Simulation summary

Within r2SCAN+SOC, a (110) slab of LaMgSi2 in I41/amd (6.0-Å-thick slab) (remark: doubtful: it includes the strain energy of another functional's geometry) is found to have a γ_surf of 1.06 J/m².